Simulation summary

Compound; System; Method; Remark; Result
bare Ru(0001); "bis(ethylcyclopentadienyl)ruthenium adsorbed on a full inhibitor layer of acetylacetone (enol) (bound by Hacac → C5H7O2* + ½ H2; 2.5 per nm²), less one molecule per cell,, 1.57 nm² cell"; transition-state theory on r2SCAN+rVV10; "not checked against measurements; with estimated vibrations"; "Arrhenius desorption activation energy of the intact molecule at 250 °C 1.01 eV; log10 of the attempt frequency for molecular desorption in s⁻¹ at 250 °C 18.2; log10(k_des/s⁻¹) for molecular desorption at 150 °C 6.2; log10(k_des/s⁻¹) for molecular desorption at 250 °C 8.5; log10(k_des/s⁻¹) for molecular desorption at 350 °C 10.1"
wurtzite-type Zn0.67Mg0.33O in bulk form; ordered alloy with zigzag chains of the rarer cation, stress-free; HSE06 on r2SCAN+rVV10 geometries; not checked against measurements; theoretical band gap 3.45 eV
reaction HfF(g) → Hf(g) + F(g); -; B2GP-PLYP-D3(BJ)//ωB97X-D3(BJ); "not checked against measurements; an atom's spin-orbit lowering may be too small"; bond strength (BDE, 0 K) 6.87 eV
Ge(100)-(2×1) with 0.5 ML OH and 0.5 ML H (one of each on every dimer, OH all on one side of the row); band of the antisymmetric C-H stretch of CH3 bonded to C (6 modes per cell) at the reacting site after the step O-H* + Hf(NEtMe)4 → O-Hf(NEtMe)3* + HNEtMe, 1.3 nm² cell; rev-vdW-DF2; the product may have lower forms; intensity-weighted average harmonic wavenumber 3004 cm^-1